Q: What does r²SCAN+rVV10 give for orthorhombic La$_3$SiN in Pnma, no. 62?
A: The E$_f$ is -0.99 eV per atom.